At the DFT-r2SCAN level, AlN:Pb (P63mc, [Pb] = 1.3×10²¹ cm⁻³, 2.78% of Al sites) (regularly spaced neutral dopants, constrained to the pristine r2SCAN cell, no SO coupling) (remark: not checked against measurements) shows a theoretical centre of gravity of the majority-spin impurity band in the band gap above the top of the valence band of 2.68 eV, a theoretical bottom of the majority-spin impurity band in the band gap, measured from the valence band maximum of 2.49 eV, a theoretical top of the majority-spin in-gap impurity band relative to the VBM of 2.76 eV, an occupied fraction of the impurity-derived majority-spin gap states of 100 %, a Pb-projected weight of the in-gap impurity band (majority spin) of 34 % and a degree of localisation of the majority-spin in-gap impurity band on the atoms neighbouring Pb of 54 %.
At the DFT-r2SCAN level, AlSb (F-43m) at 6.25% C occupancy of the Al site (1.1×10²¹ C atoms per cm³) (neutral dopant repeated periodically, cell clamped at the dopant-free r2SCAN+rVV10 lattice, SO coupling ignored) (remark: not checked against measurements) shows a theoretical centre of gravity of the majority-spin impurity band in the band gap above the top of the valence band of 0.65 eV, a theoretical bottom of the majority-spin impurity band in the band gap, measured from the valence band maximum of 0.23 eV, a theoretical top of the majority-spin in-gap impurity band relative to the VBM of 0.77 eV, an occupied fraction of the impurity-derived majority-spin gap states of 72 %, a C-projected weight of the in-gap impurity band (majority spin) of 16 % and a degree of localisation of the majority-spin in-gap impurity band on the atoms neighbouring C of 49 %.
At the TASK on r²SCAN geometries level, P63mc 4H-SiC with 2.78% Tl occupancy of the Si sublattice (1.3×10²¹ cm⁻³) (neutral dopants periodically arranged on hexagonal sites (4 C neighbors, symmetry 3m), undoped lattice constants from r2SCAN, SOC omitted) (remark: not checked against measurements; another form is close in energy, and other methods may prefer it; its carriers are neither clearly free nor bound; the valence band edge is ill-defined) shows a theoretical centre of gravity of the majority-spin impurity band in the band gap above the top of the valence band of 0.05 eV, a theoretical bottom of the majority-spin impurity band in the band gap, measured from the valence band maximum of -0.15 eV, a theoretical top of the majority-spin in-gap impurity band relative to the VBM of 0.24 eV, an occupied fraction of the impurity-derived majority-spin gap states of 98 %, a Tl-projected weight of the in-gap impurity band (majority spin) of 13 % and a degree of localisation of the majority-spin in-gap impurity band on the atoms neighbouring Tl of 32 %.
According to TASK on r²SCAN geometries, BP (F-43m) with O on 6.25% of the P sites (2.7×10²¹ cm⁻³) (periodic array of neutral dopants, at the undoped r2SCAN lattice, site symmetry 3m, no spin-orbit coupling) (remark: not checked against measurements; the valence band edge is ill-defined) has a theoretical centre of gravity of the majority-spin impurity band in the band gap above the top of the valence band of 0.48 eV, a theoretical bottom of the majority-spin impurity band in the band gap, measured from the valence band maximum of 0.31 eV, a theoretical top of the majority-spin in-gap impurity band relative to the VBM of 0.59 eV, an occupied fraction of the impurity-derived majority-spin gap states of 100 %, an O-projected weight of the in-gap impurity band (majority spin) of 7 % and a degree of localisation of the majority-spin in-gap impurity band on the atoms neighbouring O of 43 %.
At the r²SCAN on r²SCAN+rVV10 geometries level, 2H-phase MoS2 (P63/mmc) with 1.56% Cl-for-S substitution (dopant concentration 5.8×10²⁰ cm⁻³) (3D bulk layered phase, charge-neutral ordered dopants, undoped r2SCAN+rVV10 cell, dopant site with only a mirror plane (m), no spin-orbit) (remark: not checked against measurements; another form is close in energy, and other methods may prefer it) shows a theoretical centre of gravity of the majority-spin impurity band in the band gap above the top of the valence band of 0.65 eV, a theoretical bottom of the majority-spin impurity band in the band gap, measured from the valence band maximum of 0.60 eV, a theoretical top of the majority-spin in-gap impurity band relative to the VBM of 0.69 eV, an occupied fraction of the impurity-derived majority-spin gap states of 100 %, a Cl-projected weight of the in-gap impurity band (majority spin) of 9 % and a degree of localisation of the majority-spin in-gap impurity band on the atoms neighbouring Cl of 62 %.
According to LAK on r²SCAN geometries, BN in the cubic F-43m structure with 1.56% of the B atoms replaced by Zn (1.3×10²¹ cm⁻³) (regularly spaced neutral dopants, constrained to the pristine r2SCAN cell, no SO coupling) (remark: not checked against measurements; its carriers are neither clearly free nor bound; the valence band edge is ill-defined) has a theoretical centre of gravity of the majority-spin impurity band in the band gap above the top of the valence band of 0.10 eV, a theoretical bottom of the majority-spin impurity band in the band gap, measured from the valence band maximum of -0.02 eV, a theoretical top of the majority-spin in-gap impurity band relative to the VBM of 0.27 eV, an occupied fraction of the impurity-derived majority-spin gap states of 100 %, a Zn-projected weight of the in-gap impurity band (majority spin) of 16 % and a degree of localisation of the majority-spin in-gap impurity band on the atoms neighbouring Zn of 33 %.
According to TASK on r²SCAN geometries, ZnSe (F-43m) with Sb on 3.12% of the Se sites (6.9×10²⁰ cm⁻³) (periodic array of neutral dopants, at the undoped r2SCAN lattice, site symmetry -43m, no spin-orbit coupling) (remark: not checked against measurements; another form is close in energy, and other methods may prefer it; its carriers are neither clearly free nor bound; the valence band edge is ill-defined) has a theoretical centre of gravity of the majority-spin impurity band in the band gap above the top of the valence band of 0.21 eV, a theoretical bottom of the majority-spin impurity band in the band gap, measured from the valence band maximum of 0.10 eV, a theoretical top of the majority-spin in-gap impurity band relative to the VBM of 0.32 eV, an occupied fraction of the impurity-derived majority-spin gap states of 100 %, a Sb-projected weight of the in-gap impurity band (majority spin) of 32 % and a degree of localisation of the majority-spin in-gap impurity band on the atoms neighbouring Sb of 15 %.
At the TASK on r²SCAN geometries level, GaAlAs2 (space group P-4m2) in which C replaces 6.25% of the Ga atoms (6.8×10²⁰ cm⁻³) (ordered alloy, periodic dopants in charge state q = 0, undoped lattice parameters from r2SCAN, w/o SOC) (remark: not checked against measurements) shows a theoretical centre of gravity of the majority-spin impurity band in the band gap above the top of the valence band of 1.28 eV, a theoretical bottom of the majority-spin impurity band in the band gap, measured from the valence band maximum of 0.82 eV, a theoretical top of the majority-spin in-gap impurity band relative to the VBM of 1.41 eV, an occupied fraction of the impurity-derived majority-spin gap states of 88 %, a C-projected weight of the in-gap impurity band (majority spin) of 22 % and a degree of localisation of the majority-spin in-gap impurity band on the atoms neighbouring C of 39 %.